{"formula": "Ti2MoFe", "sg": "P2/m", "case": "-1% uniaxial strain along [001]", "xc": "MACE-MPA-0 (machine-learned potential)", "elastic strain energy [meV atom⁻¹]": 0.648, "uniaxial stress (+ tensile, − compressive) [GPa]": -1.422}
{"formula": "Ga2NAs", "sg": "P3m1", "case": "-1% uniaxial strain along [11-20]", "xc": "MACE-MPA-0 (machine-learned potential)", "elastic strain energy [meV atom⁻¹]": 0.381, "uniaxial stress (+ tensile, − compressive) [GPa]": -0.691}
{"formula": "MgZnCu", "sg": "Imma", "case": "+1.2% uniaxial strain along [100]", "xc": "SevenNet-l3i5 (machine-learned potential)", "elastic strain energy [meV atom⁻¹]": 0.508, "uniaxial stress (+ tensile, − compressive) [GPa]": 0.873}
{"formula": "Cd4Zn2S3Se3", "sg": "P3m1", "case": "+4.5% shear strain between [11-20] and [0001]", "xc": "PET-OMAD-S+D3(BJ) (machine-learned potential)", "elastic strain energy [meV atom⁻¹]": 2.431, "shear stress [GPa]": 0.725}